Calculated properties

According to RPBE on r2SCAN geometries, the recoil ejection of F from the surface of slab of Si(100)-(2×1) with each dimer atom capped by one H and HF subsequently added at an areal density of 2.5 nm⁻² (kick along the outward normal to the F atom, which has 1 F-Si bond to the surface and is outermost, 1.18 nm² cell at 0 K) (remark: the same calculation in r2SCAN missed its lab check on differences between elements' cohesive energies) has an unrelaxed removal energy of neutral F (all atoms fixed) of 6.30 eV.
At the r2SCAN+rVV10 level, the band of the bend of OH bonded to two Hf (the 3rd highest in wavenumber of 3 such; 3 modes per cell) at the reacting site before the step O-H* + MoO2Cl2 → O-MoO2Cl* + HCl on hydroxylated monoclinic HfO₂(001) slab carrying 7.6 bridging OH groups per square nanometer (1.1 nm² cell) (remark: such values missed their lab check in r2SCAN+rVV10; less sure, as it couples to atoms that were held) shows an intensity-weighted mean harmonic frequency of 633 1/cm.
According to ωB97M-V/SMD//B3LYP-D4 with no outer waters, aqueous [Au(NO3)(OH)]⁻ (linear, singlet, ligand bound by 1 O; ligand, in any protonation state: nitrate) has an Au-O(ligand) bond order (Wiberg) of 0.29 and an Au-OH bond order (Wiberg) of 0.47.
According to r2SCAN molecular dynamics, the Te primary knock-on atom (PKA) in antimony tritelluride (tetradymite structure, bonded to 3 Sb, 140-atom cell at 0 K, at r2SCAN+rVV10's lattice, kicked about 3° off [11-20], 42° from pointing at a bonded neighbour, on a line that passes 0.2 Å from the Te atom 4.3 Å ahead) has a maximum excursion d_max of the primary knock-on atom (PKA) following a recoil of 6.91 eV of 2.45 Å, a maximum excursion d_max of the primary knock-on atom (PKA) following a recoil of 7.57 eV of 2.72 Å, a maximum excursion d_max of the primary knock-on atom (PKA) following a recoil of 8.29 eV of 3.17 Å, a maximum excursion d_max of the primary knock-on atom (PKA) following a recoil of 9.95 eV of 3.65 Å, a maximum excursion d_max of the primary knock-on atom (PKA) following a recoil of 11.9 eV of 3.93 Å and a maximum excursion d_max of the primary knock-on atom (PKA) following a recoil of 13.1 eV of 4.12 Å.
At the rev-vdW-DF2 on r2SCAN+rVV10 geometries level, the reaction Ti-O + H2 → Ti-H + H-O of one molecule with one Ti-O bond in glassy SrTiO₃ (at one 1.8 Å bond picked as typical, with the attacked Ti bonded to 4 O, and the leaving O to 1 Ti and 4 Sr at angles of 83°, 86°, 106° and 120° to the bond) (remark: the same calculation in r2SCAN+rVV10 missed its lab check on reaction energies; a learned potential made the glass; other bonds change too; the search is unsure in glasses with a metal; reducing the cations instead may be far more favourable; the attacked bond doesn't fully break) shows a product-state energy with the free molecule plus empty glass as the zero of energy (negative = more stable) of 1.50 eV.
According to LC-ωPBE-D3(BJ)/SMD//B3LYP-D4, the aqueous cleavage of the Si-H bond of SiH2(SiH3)-H (a cluster model of silicon) by HF2⁻ with NH4⁺ (3 further explicit waters, etchant at 1 mol/L, its parts already together, associative path) (remark: this method missed its lab check) has a Gibbs energy change ΔG for forming the prereaction complex from the separated reactants at 25 °C of 32.2 kJ/mol, a G(TS1) − G(separated reactants) for Si–F bond formation with H transfer at 25 °C of 75.0 kJ/mol, a ΔG of the adduct intermediate with respect to the separate reactants at 25 °C of 71.9 kJ/mol, a Gibbs free energy of TS2 (Si–H bond cleavage with H transfer) relative to the separated reactants at 25 °C of 79.1 kJ/mol and a Gibbs free energy change from the separated reactants to the product complex at 25 °C of -45.4 kJ/mol.
At the TASK on r2SCAN geometries level, Ge-doped MgZnO₂ (Pmc2₁) with 3.12% of the Zn sites replaced by Ge (6.6×10²⁰ cm⁻³) (ordered alloy, periodic array of neutral dopants, at the undoped r2SCAN lattice, site symmetry m, no spin-orbit coupling) (remark: not checked against measurements; another form is close in energy, and other methods may prefer it) shows a ΔEC on doping, lowest sublevel of the split edge of -2.058 eV, a spectral weight carried by the lowest level arising from the conduction-band-edge splitting of 10 %, a doping-induced energy shift of the second level from the bottom of the split CB edge manifold of 0.162 eV and an unfolded spectral weight of the second-lowest component of the split conduction band minimum of 87 %.
According to hybrid DFT (HSE06), Y replacing Al complexed with Ga replacing Al (Y_Al–Ga_Al) in alpha-aluminium oxide (space group #167) (charge +1, spin 1/2, about C1 symmetry, nucleus: O with 3 Al at 1.87 to 2.00 Å, with the most spin) has a ¹⁷O HFC principal value Aii (lowest in magnitude) of 63.6 MHz, a ¹⁷O principal hyperfine coupling constant (middle by magnitude) of 63.8 MHz, a ¹⁷O HFC principal value Aii (greatest in magnitude) of -264 MHz and a core-polarization contribution to the ¹⁷O isotropic hyperfine coupling constant of 92.2 MHz.
According to r2SCAN+rVV10, the reaction FeCl2* + F* + HCl(g) → FeCl3* + HF(g) at a top Fe atom (originally bonded to 5 F) on FeF₃(011̄2), fivefold site (1.33 nm² cell) (remark: not checked against measurements; a state may be metastable) has a ΔE of ligand uptake of 1.11 eV.
According to HSE06 ΔSCF, a Zr atom (bonded to 7 O at 2.08 to 2.23 Å; 2.2 Å from the defect's centre; 4.0 Å into the amorphous ZrO2 from the interface) at an O vacancy (charge +2; 4.1 Å into the amorphous ZrO2 from the interface) in a stack of ZrO₂ on Al₂O₃ (both amorphous) (remark: atoms' shifts narrowly missed their lab check; one small model of the interface; includes a wider rearrangement of the stack) has a change in the same atom's Zr 3d binding energy on introducing the defect of 0.51 eV.
According to harmonic transition-state theory on RPBE//rev-vdW-DF2, the transfer of CO from Ir(acac)(CO)* to the surface, forming Ir(acac)* and CO*, on Ir(100) (acac: acetylacetonate) has a log10 of the forward rate constant in s⁻¹ at 200 °C of 8.9, a log10 of the forward rate constant in s⁻¹ at 300 °C of 9.6, a log10 of the forward rate constant in s⁻¹ at 400 °C of 10.1 and a 300 °C reverse rate constant per site at unit coverages, log10(k/s⁻¹) of 8.0.
According to r2SCAN+rVV10, the band of the Si-O stretch of OH bonded to Si (mixed with the bend of OH bonded to Si; motion of the slab's own bonds; the higher in wavenumber of 2 such; one mode per cell) at the reacting site before the step O-H* + SiMe3(NEt2) → O-SiMe2(NEt2)* + CH4 on a-SiO₂ with 4.1 surface OH sites per nm² (1.5 nm² cell) (remark: not checked against measurements; one small patch, and a learned potential made the glass) has a surface-normal component of the infrared intensity per cell of 1.9 km/mol.
According to DFT (r2SCAN), interstitial Ag in Ta3N5 (space group Cmcm) has a closest silver–nitrogen distance, charge state +3 of 2.11 Å and a closest silver–nitrogen distance, charge state +1 of 2.44 Å.
At the DFT (r2SCAN) level, Ga_Ti at the unstable stacking fault along the 1/3[1̄21̄0] slip path on (101̄0) in titanium (space group #194) (remark: not checked against measurements; this method probably overstates the magnetism) shows an E_seg at the site nearest the fault plane, negative for binding of 0.239 eV and an E_seg at the most stable site near the fault, negative for binding of -0.181 eV.
According to HSE06 ΔSCF on r2SCAN+rVV10 geometries, a surface Al atom (bonded to H and 3 N; 0.1 Å above the adsorbate-free surface's top heavy atom) beside reacted SiH3(NiPr2) (split into C6H16NSi (on Al and N) and H (on Al)) on pristine AlN(101̄0) (coverage 1.08 per nm²) (remark: its lab check passed, but had no case like this; other products may be lower) has an Al 2p3/2 BE shift from the substrate signal of 0.58 eV.
According to DFT (r2SCAN), an In atom (bonded to 6 O; 2.65 Å from the defect) at interstitial H (charge +1; as a hydroxyl; nearest metals Zn at 2.3 Å, Zn at 2.5 Å, In at 2.7 Å, In at 2.7 Å and In at 2.7 Å) in a-InZnO (In:Zn = 1:2) (remark: not checked against measurements; a learned potential made the glass; without the cell's charged background, about 0.2 eV higher per unit of positive charge; with the core hole its sign may differ) has an initial-state In 1s core-level binding energy shift relative to the In average in the defect-free film of 0.00 eV and an initial-state contribution to the In 1s binding energy shift, referenced to the same atom with no defect present of 0.19 eV.